Simulation summary

When ReTe2 [P6_3/mmc] is calculated with rev-vdW-DF2 (remark: without LO-TO splitting), the highest zone-center phonon frequency is 213 cm⁻¹. We ran DFT (PBE) on KNaO6Sb2 [R3] and found that its formation energy is -1.56 eV per atom. When KNbO3 [Pm-3m] is calculated with DFT (PBEsol), the energy relative to the P4mm structure is 4.53 meV/atom. We ran DFT (PBE) on B8CrFe [P2/m] (+3% uniaxial deformation along [100]) and found that its calculated band gap is 0.00 eV.